optB88-vdW//rev-vdW-DF2 predicts that conversion of the ring species cyclo[C(CHCH)CH(O)CHCHCHCH]* to cyclo[C(CHC)CH(O)CHCHCHCH]* with release of H* onto Ru(10-15) (remark: not checked against measurements) has a reaction energy with each species adsorbed separately of -0.81 eV.